## Ga dangling bond (backed by three N) with added Cl near the interface of Al2O3 on Al0.25Ga0.75N(0001), 0.8 Å into the Al₀.₂₅Ga₀.₇₅N from its (0001) gallium-face interface with Al₂O₃ (interface 1)
TASK results
remark: one site in one model; one charge is only metastable; a lower structure may be missing; the passivant also bonds to other atoms; the same calculation in HSE06 missed its lab check
thermodynamic charge transition level ε(+2/+1) referenced to the Al₀.₂₅Ga₀.₇₅N valence band maximum: -0.62 eV
thermodynamic charge transition level ε(+2/0) referenced to the Al₀.₂₅Ga₀.₇₅N valence band maximum: -0.57 eV